Computed values

DFT-r2SCAN gives dissolved Ag in Pd2Si in P-62m (rich limits set by the pure elements or spontaneous vacancies, ignoring other compounds) (remark: this method missed its lab check) a Q (V_Pd mechanism, equilibrium, Pd-rich, from the most stable site) of 4.05 eV and an equilibrium E_a for Pd-vacancy-assisted diffusion from the ground-state site, Si-rich of 1.74 eV.